DFT results

Compound & Symmetry & System & Theory & Result \\
\hline
MgO & Fm-3m & Sb on Mg's site, charge +1 & hybrid DFT (HSE06) & interatomic separation r(Sb-O) for the 6 O atoms closest to Sb 2.20 Å; Sb–O stretching force constant for the 6 nearest O neighbors 3.0 eV/Å² \\
rutile SnO2 & P42/mnm & Sb on Sn's site, charge +1 & DFT (PBEsol) & interatomic separation r(Sb-O) for the 6 O atoms closest to Sb 2.01 Å; Sb–O stretching force constant for the 6 nearest O neighbors 9.3 eV/Å² \\
bixbyite In2O3 & Ia-3 & Sb at the In position (Sb_In), S6-symmetric In site, charge +2 & DFT (r2SCAN) & interatomic separation r(Sb-O) for the 6 O atoms closest to Sb 2.01 Å; Sb–O stretching force constant for the 6 nearest O neighbors 9.1 eV/Å² \\
alpha-Al2O3 & R-3c & Sb at the Al position (Sb_Al), neutral & hybrid DFT (HSE06) & interatomic separation r(Sb-O) for the 3 O atoms closest to Sb 2.10 Å; Sb–O stretching force constant for the 3 nearest O neighbors 7.0 eV/Å²; interatomic distance r between Sb and its 4th–6th closest O atoms 2.23 Å; k_stretch(Sb–O) for the 4th–6th nearest O 2.3 eV/Å² \\